First-principles data

r2SCAN run on orthorhombic V3Ge5 [Pnna] finished: mean Bader basin volume (V) = 10.9 Å³, mean Bader basin volume (Ge) = 18.4 Å³
r2SCAN run on monoclinic PbPt(SO4)2 [C2/m] finished: mean Bader basin volume (Pb) = 20.9 Å³, mean Bader basin volume (Pt) = 23.1 Å³, mean Bader basin volume (S) = 3.6 Å³, mean Bader basin volume (O) = 14.9 Å³
r2SCAN run on orthorhombic Sr2AuSi3 [Fmmm] finished: mean Bader basin volume (Sr) = 19.3 Å³, mean Bader basin volume (Au) = 30.4 Å³, mean Bader basin volume (Si) = 24.2 Å³
r²SCAN+rVV10 run on monoclinic Ba3Au8Bi3 [C2/m] finished: mean Bader basin volume (Ba) = 25.8 Å³, mean Bader basin volume (Au) = 25.5 Å³, mean Bader basin volume (Bi) = 27.5 Å³
r2SCAN run on monoclinic MgRhAu [Cm] finished: mean Bader basin volume (Mg) = 5.3 Å³, mean Bader basin volume (Rh) = 20.8 Å³, mean Bader basin volume (Au) = 21.2 Å³
r2SCAN run on cubic Y3Mg3N [Fd-3m] finished: mean Bader basin volume (Y) = 19.8 Å³, mean Bader basin volume (Mg) = 19.8 Å³, mean Bader basin volume (N) = 18.1 Å³
r²SCAN+rVV10 run on triclinic C12H12ClCuN4O4S4 [P-1] finished: mean Bader basin volume (Cu) = 12.8 Å³, mean Bader basin volume (C) = 9.7 Å³, mean Bader basin volume (O) = 16.9 Å³, mean Bader basin volume (N) = 19.0 Å³, mean Bader basin volume (H) = 5.9 Å³, mean Bader basin volume (S) = 23.3 Å³
r²SCAN+rVV10 run on trigonal Fr3IBr2 [P-3m1] finished: mean Bader basin volume (Fr) = 46.8 Å³, mean Bader basin volume (I) = 62.9 Å³, mean Bader basin volume (Br) = 48.8 Å³
r2SCAN run on cubic ZnSc2Se4 [Fd-3m] finished: mean Bader basin volume (Zn) = 15.1 Å³, mean Bader basin volume (Sc) = 10.7 Å³, mean Bader basin volume (Se) = 32.5 Å³
r²SCAN+rVV10 run on BaIrAuBi2 [P21/m] finished: mean Bader basin volume (Ba) = 26.6 Å³, mean Bader basin volume (Ir) = 26.6 Å³, mean Bader basin volume (Au) = 26.3 Å³, mean Bader basin volume (Bi) = 26.3 Å³
r²SCAN+rVV10 run on triclinic Hg2SnF6 [P-1] finished: mean Bader basin volume (Hg) = 23.6 Å³, mean Bader basin volume (Sn) = 9.3 Å³, mean Bader basin volume (F) = 14.5 Å³
r2SCAN run on tetragonal CuAg2Au [P4mm] finished: mean Bader basin volume (Cu) = 11.7 Å³, mean Bader basin volume (Ag) = 16.7 Å³, mean Bader basin volume (Au) = 18.6 Å³